Simulation summary

Calculations on VAg2TlCl6 (P1) with HSE06 yield a largest sphere-integrated V moment magnitude of 1.76 Bohr magnetons.
With r2SCAN, we obtain for Al3Ti4Y2N3 (C2/c) a PDOS(EF) of yttrium 4d orbitals per eV per atom of Y of 0.66, a PDOS(EF) of titanium 3d orbitals per eV per atom of Ti of 0.88, a PDOS(EF) of aluminum 3p orbitals per eV per atom of Al of 0.17 and a PDOS(EF) of nitrogen 2p orbitals per eV per atom of N of 0.053.
Calculations on Zn3AuBa (I4mm) with r2SCAN (remark: metallic, and in good metals electrons carry most of the heat) yield a B/G of 4.80, a speed of sound (longitudinal) of 3.01 km s⁻¹, a shear sound velocity of 1.21 km s⁻¹, an average sound velocity of 1.37 km s⁻¹, a Debye characteristic temperature of 146 K and a minimum lattice thermal conductivity of 0.38 W/(m K).
Calculations on Ni3Pd2Pt3 (Pmmm) with r2SCAN yield an electronic density of states at the Fermi level N(EF) of 1.20 per eV per atom.
Calculations on CoCr2V8 (C2/m) with r2SCAN yield a real part ε1 of the complex permittivity for 633 nm light of -4.9 and an imaginary permittivity ε″ at 633 nm of 29.
Calculations on SrBa2Ge2 (P4/mbm) with r2SCAN yield a Ge–Ge nearest-neighbor distance of 2.54 Å, a nearest-neighbour bond length d(Sr–Ge) of 3.40 Å and a nearest-neighbour bond length d(Ba–Ge) of 3.48 Å.
Calculations on RuCr4Mo (F-43m) with r2SCAN yield an ε2^inter(0.5 eV) of 128, an ε2^inter(0.75 eV) of 77, an ε2^inter(1 eV) of 50, an ε2^inter(1.25 eV) of 52, an ε2^inter(1.5 eV) of 59 and an ε2^inter(2 eV) of 42.
Calculations on CaSr2P2 (Cmc2_1) with r²SCAN+rVV10 yield a single-crystal elastic constant C44 of 24.6 GPa, a single-crystal elastic constant C55 of 29.3 GPa and a single-crystal elastic constant C66 of 26.1 GPa.
Calculations on Na2Au3Si2 (C2/m) with r2SCAN yield an average Bader volume per Na atom of 9.0 Å³, an average Bader volume per Au atom of 27.2 Å³ and an average Bader volume per Si atom of 18.0 Å³.
With r²SCAN+rVV10, we obtain for Pu2H2I3Br (P3m1) an average Bader volume per Pu atom of 20.1 Å³, an average Bader volume per H atom of 7.7 Å³, an average Bader volume per I atom of 40.9 Å³ and an average Bader volume per Br atom of 34.5 Å³.
Calculations on AgCoZr2 (P4/mmm) with r2SCAN yield an electric field gradient Vzz at Zr of 1.49 ×10²¹ V/m², an asymmetry parameter η of the Zr EFG tensor of 0.02, a Zr NQCC (absolute value) of 6.34 MHz, a maximum zirconium nuclear quadrupole resonance (NQR) frequency of 1.90 MHz, an electric field gradient Vzz at Co of 0.41 ×10²¹ V/m² and an asymmetry parameter η of the Co EFG tensor of 0.06.
Calculations on Ca2Ni4SbAs3 (P-4m2) with r2SCAN yield a V/N of 17.1 Å^3/atom.
With r2SCAN, we obtain for AlAu14Cr (Amm2) a magnetic moment of 0.28 μB/atom.
Calculations on MgHf4InC2 (P-6m2) with r2SCAN yield a theoretical density of 10.2 g/cm3.
Calculations on Sn2ZnLa (P4/nmm) with r2SCAN yield a La 5d electron count per atom (filled states) of 2.4, a mean energy of the filled lanthanum 5d states measured from the Fermi level of -2.11 eV, a La 4f electron count per atom (filled states) of 0.2, a mean energy of the filled lanthanum 4f states measured from the Fermi level of -1.35 eV, a Zn 3d electron count per atom (filled states) of 10 and a mean energy of the filled zinc 3d states measured from the Fermi level of -7.63 eV.
With r2SCAN, we obtain for Ti2IrAu (P4/mmm) an average Bader volume per Ti atom of 10.0 Å³, an average Bader volume per Ir atom of 21.3 Å³ and an average Bader volume per Au atom of 22.3 Å³.
Calculations on Y2FeRu3 (R-3m) with r2SCAN yield a magnetic moment of 0.34 μB/atom.
With r2SCAN, we obtain for Nb3InBa4O12 (Im-3m) an average Bader volume per Ba atom of 21.7 Å³, an average Bader volume per In atom of 10.8 Å³, an average Bader volume per Nb atom of 9.7 Å³ and an average Bader volume per O atom of 13.0 Å³.
Calculations on NbHfSe4 (C2/m) with r²SCAN+rVV10 (remark: metallic, and in good metals electrons carry most of the heat) yield a B/G of 1.39, a speed of sound (longitudinal) of 3.33 km s⁻¹, a shear sound velocity of 2.02 km s⁻¹, an average sound velocity of 2.23 km s⁻¹, a Debye characteristic temperature of 232 K and a minimum lattice thermal conductivity of 0.50 W/(m K).
With r2SCAN, we obtain for LaPtSn2 (P21/m) a single-crystal elastic constant C44 of 42.0 GPa, a single-crystal elastic constant C55 of 34.3 GPa, a single-crystal elastic constant C66 of 38.7 GPa, a single-crystal elastic constant C15 of -3.7 GPa, a single-crystal elastic constant C25 of 2.7 GPa and a single-crystal elastic constant C35 of -8.4 GPa.
Calculations on K2H2P2O6·2H2O (P2_1/c) with r2SCAN yield a B/G of 2.07, a speed of sound (longitudinal) of 4.73 km s⁻¹, a shear sound velocity of 2.56 km s⁻¹, an average sound velocity of 2.86 km s⁻¹, a Debye characteristic temperature of 375 K and a minimum lattice thermal conductivity of 1.1 W/(m K).
Calculations on Ga3ZnAg4 (Immm) with r2SCAN yield a reflectance at 450 nm of 80 %, a reflectance at 550 nm of 80 %, a reflectance at 633 nm of 81 % and a reflectance at 650 nm of 81 %.
With r2SCAN, we obtain for SnNi2Sc (P6_3/mmc) a B0 of 137 GPa.
With r²SCAN shifted to the HSE06 gap, we obtain for CaKRbH4 (I4mm) a zero-frequency electronic refractive index of 1.63, a clamped-ion dielectric permittivity ε(∞) of 2.66, a n at 589 nm of 1.67, a long-wavelength refractive-index anisotropy of 0.006, an optical birefringence at 589 nm of 0.008 and an Abbe coefficient of 20.